DFT results

According to transition-state theory on rev-vdW-DF2//r²SCAN+rVV10 (no better than guessing on published processes), the initial uptake of bis(acetylacetonato)dioxomolybdenum with no inhibitor on bare Cu(111) vs. amorphous Si₃N₄ (4.3 nm⁻² NH₂, 4.3 nm⁻² NH) (p_precursor = 10 Pa) (remark: this method missed its lab check on sticking probabilities; first steps on ideal surfaces, not a film's selectivity; one patch of a glass that a learned potential made; the slab has a lower form; this approach missed its lab check on selectivity; uptake on Cu(111) may be too high; uptake on Si3N4 may be too low) has a log10 uptake rate on Cu(111) minus log10 uptake rate on Si₃N₄ at 250 °C of 0.9 and a log10 uptake rate on Cu(111) minus log10 uptake rate on Si₃N₄ at 350 °C of 0.7.